WC gives Ba1 C2 Cl2 N2 Pb1 S2 (space group Pm, monoclinic) (-1.6% strain applied along the [010] axis) a volume of 21.3 Å³ per atom.

DFT-PBE gives Cl1 Lu1 O4 Y2 (space group P4/mmm, tetragonal) (using the SmY₂O₄Cl cell parameters) a mean distance to the nearest neighbour of 2.376 Å and a mean distance from the Lu site to its 8 nearest neighbours of 2.384 Å.